Simulation summary

Mg2Ta2C3 in R-3m, (0001)-oriented surface, slab: large | RPBE | RPBE ΔE_ads(*Cl) -2.05 eV | DFT-RPBE OH adsorption energy -1.70 eV | ΔE(*Cl) − ΔE(*OH) (GGA-RPBE) -0.35 eV
Hf7C5Bi4 in P-3m1, (0001)-oriented surface, slab: large | RPBE | RPBE ΔE_ads(*Cl) 0.40 eV
CuBe3Zn2 in R-3m, (0001)-oriented surface | RPBE | RPBE ΔE_ads(*Cl) -1.67 eV | DFT-RPBE OH adsorption energy -1.76 eV | ΔE(*Cl) − ΔE(*OH) (GGA-RPBE) 0.09 eV
Co9Ga8Sn2 in P4/mmm, (001)-oriented surface, slab: large | RPBE | RPBE ΔE_ads(*Cl) -0.29 eV